Computed values

We ran LAK on r2SCAN geometries on an O atom (bonded to 1 Ga and 3 Zn; to 1 Ga and 2 Zn without the defect; 2.87 Å from the defect) at interstitial H (charge +1; as a hydroxyl; nearest metals In at 2.5 Å, Zn at 2.5 Å, Zn at 2.5 Å, Ga at 2.8 Å and Zn at 3.1 Å) in am-InGaZnO₄ (remark: such values missed their lab check; a learned potential made the glass) and found that its quadrupole coupling C_Q of ¹⁷O is 3.59 MHz.

When the reaction AlH(CH3)2* → Al(CH3)2* + H* on Al-terminated γ-TiAl(110) precovered with 7.3 Br per nm² (A = 1.37 nm²) is calculated with optB88-vdW//rev-vdW-DF2 (remark: the same calculation in rev-vdW-DF2 missed its lab check on clean surfaces' barriers; the layer has a lower arrangement that the search missed; the barrier may be too high, as the path starts above the reactants' lowest state; the saddle has no imaginary mode on a rigid slab; the surface itself rearranges; may include a further rebuilding of the surface; it binds differently on the clean surface), the energy of the transition state less that on the clean surface, both relative to the gas is 0.95 eV.

We ran harmonic transition-state theory on optB88-vdW//rev-vdW-DF2 on the reaction Si3H8* → SiH3SiH2* + SiH3* on Ru/Si-terminated CsCl-type RuSi(110) precovered with 7.2 Cl per nm² (0.97 nm² cell) (remark: the same calculation in rev-vdW-DF2 missed its lab check on clean surfaces' barriers; the surface itself rearranges; an adsorbate has partly split; the layer rearranges into a higher form than its reference, and a lower one may exist; only an estimate, as no saddle converged) and found that its log10 of the backward rate constant in s⁻¹ (300 °C, per site at unit coverages) is 8.0.

When an O atom (bonded to 3 In; 3.35 Å from the defect) at interstitial H (charge -1; as H on metal; nearest metals In at 1.8 Å, In at 2.0 Å, In at 3.1 Å, In at 3.2 Å and In at 3.2 Å) in am-In₂O₃ is calculated with LAK on r2SCAN geometries (remark: such values missed their lab check; a learned potential made the glass; usually not the lowest form at this charge), the quadrupole coupling C_Q of ¹⁷O is 5.35 MHz.

When SiH₃ on Mo(321) with 3.0 preadsorbed (CH₃)₃CN per nm² (A = 1.67 nm²) is calculated with rev-vdW-DF2 (remark: the layer has a lower arrangement that the search missed; the search may have missed a lower arrangement of the layer), the shortest bond from adsorbate Si to surface Mo is 2.50 Å, the shortest bond from adsorbate H to surface Mo is 1.83 Å and the longest Si-H bond length within the adsorbate is 1.75 Å.

We ran HSE06-D3(BJ)//r2SCAN+rVV10 on the reaction CuCl2* + NH3(g) → CuCl2(NH3)* at a top Cu atom (originally bonded to 3 O) on unpassivated CuO(111) surface (cell area 1.39 nm²) (remark: not checked against measurements; a state may be metastable; r2SCAN+rVV10 distorts this crystal's cell) and found that its reaction energy of the ligand's uptake is 0.10 eV.

We ran DFT (r2SCAN) on Re impurity in platinum dialuminide (Fm3̄m) (Δμi ≤ 0 and vacancy E_f ≥ 0 as the only bounds on the rich limits, no limits from other compounds) (remark: this method missed its lab check; this route is in doubt) and found that its equilibrium activation energy of diffusion by Al vacancies, from its most stable site (Pt-rich) is 2.80 eV and its equilibrium activation energy of diffusion by Al vacancies, from its most stable site (Al-rich) is 6.27 eV.

When the reaction Hf-O + H2 → Hf-H + H-O of one molecule with one Hf-O bond in amorphous La2Hf2O7 (lowest found in a search over such bonds) is calculated with PBE0-D3(BJ) on r2SCAN+rVV10 geometries (remark: barely checked against measurements; a learned potential made the glass; probably about 0.2 eV too low, to judge by coupled cluster on molecules; the search is unsure in glasses with a metal; the molecule may have easier ways to react; the energy may include a settling of the glass), the transition-state energy (relative to the free gas and the empty glass) is 0.50 eV.

We ran harmonic transition-state theory on r2SCAN+rVV10//rev-vdW-DF2 on the reaction HF* → F* + H* on Si-terminated tetragonal MoSi2(112) precovered with 9.7 F per nm² (1.24 nm² cell) (remark: the same calculation in rev-vdW-DF2 missed its lab check on clean surfaces' barriers; the surface itself rearranges; may include a further rebuilding of the surface) and found that its log10 of the forward rate constant in s⁻¹ (200 °C) is 6.3, its log10 of the forward rate constant in s⁻¹ (300 °C) is 7.3, its log10 of the forward rate constant in s⁻¹ (400 °C) is 8.0, its log10 of the backward rate constant in s⁻¹ (300 °C, per site at unit coverages) is 1.4 and its log10 of the reaction probability per collision from the gas (300 °C, if the layer doesn't block it) is -4.3.

When the Sb_Si defect in titanium disilicide (Fddd) is calculated with optB86b-vdW on r2SCAN geometries (remark: not checked against measurements), the solution energy (against bulk Sb and bulk Si) is 1.06 eV.

When a single S atom adsorbed on clean TiC(100) is calculated with r2SCAN+rVV10 (remark: not checked against measurements), the adsorption energy from the free atom (negative if bound) is -4.509 eV.

When the reaction Li* + F* + 2 CH3CN(g) → Li vacancy + LiF(CH3CN)2(g) at a top Li atom (originally bonded to 5 F) on LiF(100) (1.18 nm² cell) is calculated with r2SCAN+rVV10 (remark: not checked against measurements), the overall reaction energy per atom removed is 2.66 eV.

We ran DFT (r2SCAN) on Al substituting for Ni at the coincidence interface of Pnma NiSi(010) with Ta-terminated WC-type TaN(0001) (one solute atom per 1.42 nm², matched at 5:19 surface cells, rotated by 7.4°, TaN strained by 3.5% and -3%) (remark: this method missed its lab check; an idealized interface, with no sites tried inside the TaN; the host has moments that may be an artifact; the conductor would break within itself first) and found that its Rice-Wang change in the work of separation per solute atom (negative if embrittling) (solute on the TaN fracture surface) is 0.29 eV and its change in the work of separation per area (solute on the TaN fracture surface) is 0.03 J/m².

We ran r2SCAN+rVV10 on wurtzite AlN with Zn on 8.33% of the cation sites and Ti on 8.33% of the cation sites ((0001) film at -2% biaxial strain, one quasi-random Al40Zn4Ti4N48 cell, lowest unconstrained path found for polarization reversal in 48 formula units) and found that its volume per cation site (at the transition state) is 21.17 Å³, its c/a ratio (at the transition state) is 1.682 and its theoretical band gap (at the transition state) is 1.8 eV.

When an O atom (bonded to 2 In and 2 Zn; 3.95 Å from the defect) at an O vacancy (charge 0; the missing O was bonded to 1 In, 2 Ga and 1 Zn; nearest metals In at 1.6 Å, Ga at 1.7 Å, Ga at 2.3 Å, Zn at 2.8 Å and Ga at 3.4 Å) in In-Ga-Zn oxide (amorphous, 2:3:1 metal atomic ratio) is calculated with DFT (r2SCAN) (remark: such values missed their lab check; a learned potential made the glass), the quadrupole coupling C_Q of ¹⁷O is 1.33 MHz and the field-gradient asymmetry η is 0.10.

When an In atom (with a share of the trapped electrons; neighbours O at 2.06, 2.14, 2.26 and 2.35 Å; nearest metal Ga at 2.60 Å; 3.8 Å from the defect) at interstitial H (charge -1; as a hydroxyl; nearest metals Zn at 2.3 Å, Zn at 2.4 Å, Zn at 2.6 Å, Ga at 2.8 Å and Ga at 3.5 Å) in In-Ga-Zn oxide (amorphous, 1:2:1 metal atomic ratio) is calculated with r2SCAN ΔSCF (remark: not checked against measurements; a learned potential made the glass; metals trap two of the electrons, and in HSE06 such forms are almost never as stable as charge +1; includes a lasting rearrangement of the glass; without the cell's charged background, about 0.2 eV higher per unit of positive charge), the core-level In 3d binding-energy shift (relative to its element's mean in the defect-free film) is -0.24 eV.

When a Ga atom (neighbours O at 1.88, 1.89, 1.90 and 2.00 Å; H at 1.77 Å; nearest metal In at 2.96 Å; 1.77 Å from the defect) at interstitial H (charge -1; as H on metal; nearest metals Ga at 1.8 Å, In at 1.9 Å, Ga at 2.5 Å, Ga at 2.9 Å and Ga at 3.1 Å) in amorphous InGaO_x (In/Ga = 2/1) is calculated with HSE06 on r2SCAN geometries (remark: such values missed their lab check; a learned potential made the glass; usually not the lowest form at this charge), the quadrupole coupling C_Q of ⁷¹Ga is -11.5 MHz and the field-gradient asymmetry η is 0.47.

We ran HSE06 ΔSCF on a Zn atom (bonded to 3 O at 1.89 to 1.97 Å and 1 F at 2.14 Å; bonded to the added F; 4.2 Å into the amorphous InGaZnO4 from the interface) at an O vacancy with added F (charge +1; 3.5 Å into the amorphous InGaZnO4 from the interface) in a stack of simulation model 2 of a non-crystalline SiO₂ layer over non-crystalline InGaZnO₄ (remark: atoms' shifts narrowly missed their lab check; one small model of the interface) and found that its core-level Zn 2p binding-energy shift (relative to the same atom without the defect) is 0.89 eV.

We ran DFT (r2SCAN) on an O atom (neighbours Ga at 1.87 Å (which has 4 O), Ga at 1.96 Å (5 O), Ga at 2.00 Å (4 O), Ga at 2.25 Å (5 O); 2.92 Å from the defect) at an O vacancy (charge +2; the missing O was bonded to 3 Ga; nearest metals Ga at 2.3 Å, Ga at 2.3 Å, Ga at 2.9 Å, Ga at 3.0 Å and Zn at 3.3 Å) in amorphous GaZnO_x (Ga/Zn = 5/1) (remark: not checked against measurements; a learned potential made the glass; includes a lasting rearrangement of the glass; without the cell's charged background, about 0.2 eV higher per unit of positive charge; with the core hole its sign may differ) and found that its initial-state O 1s binding-energy shift (relative to its element's mean in the defect-free film) is 0.94 eV and its initial-state O 1s binding-energy shift (relative to the same atom without the defect) is 0.83 eV.

We ran DD-PBE0 on HSE06 geometries on the Ru_Zr defect in baddeleyite (zirconia) (charge -3, spin 1/2, about C1 symmetry, nucleus: Zr with 7 O at 2.01 to 2.30 Å and 1 Ru at 2.79 Å, 2.79 Å from the atom with the most spin) (remark: hardly checked against measurements for such a metal; this charge is never the stable one; the isotropic part is numerically unsure by about 3 MHz; the isotropic part lacks core polarization) and found that its isotropic ⁹¹Zr hyperfine coupling a is 1.83 MHz.

When an O atom (bonded to 3 Ga; 2.45 Å from the defect) at an O vacancy with two H 4.0 and 5.8 Å away (charge +2; as one H on metal and a hydroxyl; the missing O was bonded to 3 Ga; the metals nearest to the vacant site are Ga at 2.1 Å, Ga at 2.2 Å, Ga at 2.6 Å, Ga at 2.8 Å and Ga at 3.0 Å) in amorphous InGaO_x (In/Ga = 1/5) is calculated with DFT (r2SCAN) (remark: such values missed their lab check; a learned potential made the glass; includes a lasting rearrangement of the glass), the quadrupole coupling C_Q of ¹⁷O is 5.54 MHz and the field-gradient asymmetry η is 0.56.

We ran LAK on r2SCAN+rVV10 geometries on 2H-stacked MoS₂ (P63/mmc) in which osmium substitutes for 4.17% of the molybdenum atoms (impurity density 7.7×10²⁰ cm⁻³) (bulk layered host, neutral dopants in periodic supercell geometry, lattice held at undoped r2SCAN+rVV10 values, site sym. mm2, w/o SOC) (remark: not checked against measurements) and found that its theoretical mean energy of the impurity band in the gap (above the valence band edge) is 0.38 eV, its theoretical bottom of the impurity band in the gap (above the valence band edge) is 0.25 eV, its theoretical top of the impurity band in the gap (above the valence band edge) is 0.45 eV, its filling of the impurity band in the gap is 100 %, its share on Os of the impurity band in the gap is 25 % and its share on Os's neighbors of the impurity band in the gap is 11 %.

When an O atom (bonded to 2 Ga and 1 Zn; 3.96 Å from the defect) at interstitial H (charge +1; as a hydroxyl; nearest metals Ga at 2.3 Å, Zn at 2.5 Å, Zn at 2.5 Å, Ga at 2.9 Å and Ga at 3.1 Å) in amorphous GaZnO_x (Ga/Zn = 2/1) is calculated with LAK on r2SCAN geometries (remark: such values missed their lab check; a learned potential made the glass), the quadrupole coupling C_Q of ¹⁷O is 5.70 MHz.

When the reaction HBr(g) → Br(surface) + 1/2 H2(g) on initially clean Pd(111) after adsorption of 15.3 Br atoms per nm² (cell area 0.79 nm²) is calculated with rev-vdW-DF2//r2SCAN+rVV10 (remark: r2SCAN+rVV10 missed its lab check; a rebuilt layer, which a real surface needn't reach; its electronic state is in doubt; r2SCAN+rVV10's magnetism here may be an artefact), the mean reaction energy (from zero up to this coverage) is -0.53 eV.